Computed values

TM run on Au₅Al, thin film exposing the (101̄0) face, approximately 13 Å in thickness, {11-20}-oriented in the parent hexagonal frame, mercury in place of the outermost gold finished: density of states within about 0.2 eV of the Fermi level = 0.324 states/eV per atom
HSE06 run on CaTa2O6 (C2/m) finished: theoretical widest gap near the Fermi level = 5.869 eV, theoretical gap between filled and empty levels = 5.869 eV [experimental value: CaTa2O6 (phase not stated): band gap = 4.0 eV]
r2SCAN run on ScTaN₂ (#194) finished: formation energy = -1.89 eV per atom
HSE06 run on Ba₂Mn₂As₂N (#12) finished: theoretical band gap = 0.00 eV